4H-SiC (space group P63mc), started as P63mc | DFT (PBEsol) | relative total energy (R3m phase taken as zero) -0.45 meV atom⁻¹